DFT results

According to r²SCAN+rVV10, CsReCl6 in #148 has a nearest neighbours (Re–Cl) of 2.32 Å and a nearest neighbours (Cs–Cl) of 3.58 Å.
According to r²SCAN, MgZr6Zn2 in #12 has a nearest neighbours (Mg–Zn) of 2.68 Å, a nearest neighbours (Zr–Zn) of 2.88 Å and a nearest neighbours (Zr–Zr) of 3.00 Å.
According to r²SCAN+U+rVV10, NiMn(OH)2Cl2 in #156 has a nearest neighbours (O–H) of 0.97 Å, a nearest neighbours (Ni–O) of 2.11 Å, a nearest neighbours (Mn–O) of 2.14 Å, a nearest neighbours (Ni–Cl) of 2.44 Å and a nearest neighbours (Mn–Cl) of 2.57 Å.
At the r²SCAN level, CmCu2P2 in P-3m1 shows a nearest neighbours (Cu–P) of 2.35 Å and a nearest neighbours (Cm–P) of 2.85 Å.
According to r²SCAN, ScMnFeGe2 in #119 has a nearest neighbours (Ge–Ge) of 2.40 Å, a nearest neighbours (Fe–Ge) of 2.44 Å, a nearest neighbours (Mn–Ge) of 2.44 Å and a nearest neighbours (Sc–Ge) of 2.94 Å.
At the r²SCAN+rVV10 level, C14H13BrClN3O3 in #2 shows a nearest neighbours (H–O) of 0.97 Å, a nearest neighbours (H–N) of 1.03 Å, a nearest neighbours (C–H) of 1.08 Å, a nearest neighbours (C–O) of 1.22 Å, a nearest neighbours (C–N) of 1.29 Å and a nearest neighbours (C–C) of 1.38 Å.
At the r²SCAN+U level, CuFe2H2As2O10 in #2 shows a nearest neighbours (H–O) of 0.99 Å, a nearest neighbours (As–O) of 1.66 Å, a nearest neighbours (Cu–O) of 1.90 Å and a nearest neighbours (Fe–O) of 1.91 Å.
According to r²SCAN+rVV10, Rb5AmO4 in #59 has a nearest neighbours (Am–O) of 2.18 Å and a nearest neighbours (Rb–O) of 2.76 Å.
At the r²SCAN level, YAgSiS4 in #11 shows a nearest neighbours (Si–S) of 2.07 Å, a nearest neighbours (Ag–S) of 2.57 Å and a nearest neighbours (Y–S) of 2.71 Å.
At the r²SCAN level, Pd8GaSb2 in #12 shows a nearest neighbours (Pd–Ga) of 2.57 Å and a nearest neighbours (Pd–Sb) of 2.62 Å.
At the r²SCAN level, Mg3Ni2Ga2 in #57 shows a nearest neighbours (Ni–Ga) of 2.32 Å, a nearest neighbours (Mg–Ni) of 2.66 Å and a nearest neighbours (Mg–Ga) of 2.75 Å.
At the r²SCAN+rVV10 level, TlSn2Te3 in #71 shows a nearest neighbours (Sn–Te) of 3.09 Å and a nearest neighbours (Tl–Te) of 3.13 Å.